{"compound": "TaPd4", "space_group": "I4/m, tetragonal", "method": "MACE-MPA-0 (machine-learned potential)", "E_f [eV/atom]": -0.4}
{"compound": "P2Te2S", "space_group": "R-3m, rhombohedral", "method": "optB88-vdW", "remark": "doubtful: it includes the strain energy of another functional's geometry", "E_f [eV/atom]": 0.1}